- Sc6P2Te3Se in C2/m, monoclinic: r²SCAN mean atoms-in-molecules (AIM) basin volume for Sc 11.7 Å³, mean atoms-in-molecules (AIM) basin volume for P 29.0 Å³, mean atoms-in-molecules (AIM) basin volume for Te 36.4 Å³, mean atoms-in-molecules (AIM) basin volume for Se 29.8 Å³
- La3Zr2TaN6 in C2/m, monoclinic: r²SCAN G 124 GPa, E-modulus 308 GPa, Poisson's ratio 0.24, density 8.44 g/cc, bulk modulus 198 GPa, universal elastic anisotropy index 0.14